First-principles data

[rev-vdW-DF2] C6H6-precovered Mo(110) (1.7 C6H6 per nm²) with adsorbed NH2, slab cell with a surface area of 1.75 nm² (remark: this method missed its lab check on clean surfaces; the clean surface's cell may differ in width): E_ads − E_ads(clean surface), positive if weaker = 0.08 eV
[r2SCAN+rVV10//rev-vdW-DF2] CH3OH adsorbed on the (0001) face of ruthenium already covered with 1.9 cyclopentadienyl ligands per square nanometer, slab cell with a surface area of 1.59 nm² (remark: the same calculation in rev-vdW-DF2 missed its lab check on clean surfaces; the clean surface's cell may differ in width): E_ads − E_ads(clean surface), positive if weaker = 0.16 eV